First-principles data

Within r2SCAN+U, Ni3PoO6 in R3 is found to have a nearest neighbours (Ni–O) of 2.03 Å and a nearest neighbours (Po–O) of 2.05 Å.
Within r²SCAN, RhDyGe in Pnma is found to have a nearest neighbours (Rh–Ge) of 2.54 Å and a nearest neighbours (Dy–Rh) of 2.98 Å.
Sr2Ag7Al3 in P2/m was studied in r²SCAN, where its nearest neighbours (Ag–Al) equals 2.69 Å and its nearest neighbours (Sr–Ag) equals 3.22 Å.
VMg₃Cs₂F₁₂ in C2/m was studied in r2SCAN+U, where its nearest neighbours (V–F) equals 1.84 Å, its nearest neighbours (Mg–F) equals 1.94 Å and its nearest neighbours (Cs–F) equals 3.04 Å.
Within r2SCAN+rVV10, IrPt₂S₆ in C2/m is found to have a nearest neighbours (Ir–S) of 2.36 Å and a nearest neighbours (Pt–S) of 2.38 Å.
Ni5As2 in P63cm was studied in r²SCAN, where its nearest neighbours (Ni–As) equals 2.28 Å.
Within r2SCAN+rVV10, C₅H₅BrCuN₃O₂ in P2₁/c is found to have a nearest neighbours (Cu–Br) of 2.45 Å.
MgMoB4 in P6/mmm was studied in r²SCAN, where its nearest neighbours (B–B) equals 1.73 Å, its nearest neighbours (Mo–B) equals 2.42 Å and its nearest neighbours (Mg–B) equals 2.50 Å.
Within r²SCAN, CdPbLi₂F₈ in Cmmm is found to have a nearest neighbours (Li–F) of 1.92 Å, a nearest neighbours (Pb–F) of 2.03 Å and a nearest neighbours (Cd–F) of 2.12 Å.
RbB₃O₅ in P2₁2₁2₁ was studied in r²SCAN, where its nearest neighbours (B–O) equals 1.36 Å and its nearest neighbours (Rb–O) equals 2.85 Å.
Within r²SCAN, Ti2SnP in R3m is found to have a nearest neighbours (Ti–P) of 2.40 Å and a nearest neighbours (Ti–Sn) of 2.92 Å.
Within r2SCAN+rVV10, NpHgCs₂Cl₆ in Pmmn is found to have a nearest neighbours (Np–Cl) of 2.59 Å, a nearest neighbours (Hg–Cl) of 3.38 Å and a nearest neighbours (Cs–Cl) of 3.50 Å.
Within r²SCAN, Ir₅Rh₂La₂ in R3̄m is found to have a nearest neighbours (Rh–Ir) of 2.62 Å, a nearest neighbours (Ir–Ir) of 2.66 Å, a nearest neighbours (La–Ir) of 3.08 Å and a nearest neighbours (La–Rh) of 3.09 Å.
GaCu₂Mg₃ in Fd3̄m was studied in r²SCAN, where its nearest neighbours (Cu–Ga) equals 2.51 Å and its nearest neighbours (Mg–Cu) equals 2.79 Å.
Within r2SCAN+U, Fe₅Li₇O₁₂ in C2 is found to have a nearest neighbours (Fe–O) of 1.87 Å and a nearest neighbours (Li–O) of 1.95 Å.
Within r²SCAN, In₂Zn₂Ba in I4/mmm is found to have a nearest neighbours (Zn–In) of 2.75 Å and a nearest neighbours (Ba–In) of 3.66 Å.
Within r²SCAN, BiCaBa₂O₆ in R3̄ is found to have a nearest neighbours (Bi–O) of 2.09 Å, a nearest neighbours (Ca–O) of 2.28 Å and a nearest neighbours (Ba–O) of 2.76 Å.
Rb₂AsH in Cmcm was studied in r2SCAN+rVV10, where its nearest neighbours (As–H) equals 1.54 Å and its nearest neighbours (Rb–H) equals 3.01 Å.
HfMnRh4Zn2 in P4/mmm was studied in r²SCAN, where its nearest neighbours (Mn–Rh) equals 2.62 Å, its nearest neighbours (Rh–Zn) equals 2.62 Å and its nearest neighbours (Hf–Rh) equals 2.68 Å.
SnIr₅Hf₂ in Pbam was studied in r²SCAN, where its nearest neighbours (Hf–Ir) equals 2.71 Å, its nearest neighbours (Ir–Sn) equals 2.73 Å and its nearest neighbours (Ir–Ir) equals 2.79 Å.
Within r2SCAN+rVV10, BiCdAcO in P4/nmm is found to have a nearest neighbours (Ac–O) of 2.52 Å and a nearest neighbours (Cd–Bi) of 2.97 Å.
Within r2SCAN+U, FeNiAg₂F₇ in Imma is found to have a nearest neighbours (Fe–F) of 1.92 Å, a nearest neighbours (Ni–F) of 1.99 Å and a nearest neighbours (Ag–F) of 2.28 Å.
Tl3PmSe3 in P21/m was studied in r2SCAN+rVV10, where its nearest neighbours (Pm–Se) equals 2.90 Å and its nearest neighbours (Tl–Se) equals 3.01 Å.
Mo₄Pr₂O₁₅ in P1̄ was studied in r²SCAN, where its nearest neighbours (Mo–O) equals 1.68 Å and its nearest neighbours (Pr–O) equals 2.39 Å.
Within r²SCAN, Al₂PtNiLa in P4/nmm is found to have a nearest neighbours (Ni–Al) of 2.42 Å, a nearest neighbours (Pt–Al) of 2.53 Å and a nearest neighbours (La–Ni) of 3.19 Å.
NiCs₂F₅ in P4/mmm was studied in r2SCAN+U, where its nearest neighbours (Ni–F) equals 1.82 Å and its nearest neighbours (Cs–F) equals 3.08 Å.
Within r2SCAN+rVV10, C₄H₁₁Br₂N in Pnma is found to have a nearest neighbours (C–H) of 1.09 Å, a nearest neighbours (C–N) of 1.49 Å, a nearest neighbours (C–Br) of 1.95 Å and a nearest neighbours (H–Br) of 2.74 Å.
Sc₆BeBr₁₀ in P1̄ was studied in r2SCAN+rVV10, where its nearest neighbours (Be–Sc) equals 2.44 Å and its nearest neighbours (Sc–Br) equals 2.63 Å.
Within r²SCAN, In₂Ni₉Nb in P4/mmm is found to have a nearest neighbours (Nb–Ni) of 2.54 Å, a nearest neighbours (Ni–Ni) of 2.54 Å and a nearest neighbours (Ni–In) of 2.60 Å.
Within r2SCAN+U, CoBa₂F₆ in C2/m is found to have a nearest neighbours (Co–F) of 2.01 Å and a nearest neighbours (Ba–F) of 2.61 Å.
WNi4Cu in C2/m was studied in r²SCAN, where its nearest neighbours (Ni–Ni) equals 2.51 Å, its nearest neighbours (Ni–Cu) equals 2.52 Å and its nearest neighbours (W–Ni) equals 2.52 Å.
Within r2SCAN+U, CsInPu2Cl8 in P2/m is found to have a nearest neighbours (Pu–Cl) of 2.67 Å, a nearest neighbours (In–Cl) of 3.15 Å and a nearest neighbours (Cs–Cl) of 3.36 Å.